{"compound": "a Si dangling bond (backed by three C) near the interface of Al2O3 on 4H-SiC(0001)", "system": "0.8 Å into the 4H-SiC from interface 1, the Si face, (0001), of 4H-SiC against Al2O3, total charge 0, reaction: Si• + HCl → Si-Cl + H", "method": "RPBE", "remark": "one path at one site in one model; a doubtful saddle; no saddle lies above both ends; not checked against measurements", "saddle-point energy relative to the neutral dangling bond and HCl at infinite separation [eV]": 1.94}
{"compound": "a Ge dangling bond (backed by two Ge and one Si) near the interface of SiO2 on relaxed Si0.25Ge0.75(001)", "system": "0.5 Å into the Si0.25Ge0.75 from interface 2, total charge 0, reaction: Ge• + HCl → Ge-Cl + H", "method": "HSE", "remark": "one path at one site in one model; the released atom ends up bonded, not free; an end point may not be fully relaxed; more than one step, with one saddle converged; not checked against measurements", "saddle-point energy relative to the neutral dangling bond and HCl at infinite separation [eV]": 1.11}